DFT results

1. ZrPt2Se2S4, sheet: MS2 (remark: doubtful: it includes the strain energy of another functional's geometry) energy of mixing from Zr3Se2S4 and Pt3Se2S4 as such sheets 54.47 meV/atom
2. Zr2PtSe2S4, sheet: DFT (LDA) (remark: doubtful: it includes the strain energy of another functional's geometry) energy of mixing from Zr3Se2S4 and Pt3Se2S4 as such sheets 67.73 meV/atom